First-principles data

| formula | space group | theory | result |
|---|---|---|---|
| monoclinic K3MnCr2S6 | C2/m | HSE06 | calculated band gap 0.80 eV |
| CuAu2Zn | P4/mmm | r2SCAN | states at the Fermi level 0.29 per eV per atom |